Computed values

a-InGaZnO4 at a low density of 5.53 g/cm³, O atom (bonded to 1 In and 2 Ga at 1.83 to 2.22 Å), undefected host, quenched structure no. 1 by r2SCAN meta-GGA (remark: such values missed their lab check; a learned potential made the glass) -> NQCC C_Q for ¹⁷O 4.14 MHz, asymmetry parameter η of the electric field gradient tensor 0.73